Computed values

| Compound | Space group | System | Theory | Result |
|---|---|---|---|---|
| tetragonal CoSc₂Mg₂ | I4/mmm | P = 4 GPa | DFT (PBEsol) | spin polarization P close to the Fermi level 0.07 %; E_MCA (positive: easy axis, negative: easy plane) 0.001 meV/atom; uniaxial magnetocrystalline anisotropy constant K_u (positive for easy axis) 0.011 MJ/m³; orbital part of the moment on the most strongly magnetic element 0.030 μB |
| tetragonal Rh₂NbMn | P4/mmm | fixed MnVRh₂ cell | DFT (PBEsol) | net spin moment 0.7 Bohr magnetons per atom |
| monoclinic Ag₂InYBa₂S₂Se₄ | C2/m | +0.75% [100] uniaxial strain | r2SCAN meta-GGA | atomic volume 26 A^3/atom |
| rhombohedral Al₂Zn₃S₅Se | R3 | - | revPBE0 | E_onset (α = 10 μm⁻¹) 5.176 eV; R at 589 nm 14.50 %; index of refraction at 589 nm 2.230; imaginary refractive index (589 nm) 0.000; index of refraction at 193 nm 3.287; imaginary refractive index (193 nm) 0.810 |